First-principles data

Within PET-OMat-S (machine-learned potential), MoWZr2 (No. 99) (remark: without LO-TO splitting) is found to have a top zone-centre optical mode of 226 cm-1.
Ra2YSbO6 (Fm-3m) was studied in GGA-PBEsol (remark: without LO-TO splitting), where its top zone-centre optical mode equals 714 cm-1.